First-principles data

the elementary step SiHCl3* → SiHCl2* + Cl* on CoSi2(111) (Si termination) with N,N'-diisopropylacetamidinate pre-adsorbed at 1.3 per nm² (1.49 nm² cell, iPr-amd: N,N'-diisopropylacetamidinate) was studied in RPBE//rev-vdW-DF2, where its reverse barrier height, E_b,rev, from products at infinite separation on the surface equals 1.94 eV and its apparent activation barrier, referenced to the gas-phase reactant equals 2.38 eV.